{"formula": "Fe₁₄GaGe", "sg": "Cmmm", "xc": "DFT-r2SCAN", "lattice constant a [Å]": 6.010, "lattice constant b [Å]": 8.005, "lattice constant c [Å]": 7.979}
{"formula": "Sr₂Sb", "sg": "I4/mmm", "case": "Pb_Sb, 1 in 10", "xc": "N12", "remark": "doubtful", "net spin moment of the cell [μB]": 0.006, "largest spin moment on one atom [μB]": 0.000}
{"formula": "Y₆ZnTe₂", "sg": "P6̄2m", "case": "v_Y× (11-fold site), 27-atom cell, from the pure elements", "xc": "PET-OMat-S (machine-learned potential)", "formation energy [eV]": 1.53}
{"formula": "Nb₃Si₂", "sg": "P4/mbm", "case": "(101) surface, 7.7 Å film", "xc": "DFT-r2SCAN", "mean distance to the nearest neighbour [Å]": 2.518, "distance between the film's outermost nuclei [Å]": 7.054, "shortest distance between two atoms [Å]": 2.359}
{"formula": "Sr₃Ca₃HfO₈", "sg": "C2/m", "xc": "DFT (LDA)", "remark": "doubtful: it includes the strain energy of another functional's geometry", "energy of mixing from Sr6HfO8 and Ca6HfO8 in the Fm-3m structure [meV/atom]": 31.26}
{"formula": "UHg₂", "sg": "P6/mmm", "case": "(101̄0) surface, 4.4 Å film", "xc": "PBEsol+SOC", "magnetic moment [μB/atom]": 1.16}
{"formula": "ZnAl", "sg": "P4/mmm", "xc": "SOGGA", "density of states within about 0.2 eV of the Fermi level [states/eV per atom]": 0.313, "mean Fermi velocity [10⁵ m/s]": 15.52}
{"formula": "Rh3In", "sg": "Pmmn", "case": "(100) surface, 9.0 Å film", "xc": "HSE12", "work function [eV]": 4.59}